Calculations on Cr on Si's site in 3C-SiC [F-43m] (3C polytype, charge 0, spin 1, about Td symmetry, nucleus: Si with 4 C at 1.88 to 1.89 Å, 3.09 Å from the atom with the most spin, mean of 12 alike) with PBEsol on HSE06 geometries (remark: the isotropic part lacks core polarization) yield an isotropic ²⁹Si hyperfine parameter A_iso of -17.0 MHz and a ²⁹Si dipolar hyperfine coupling T (A∥ = a_iso + 2T) of -1.12 MHz.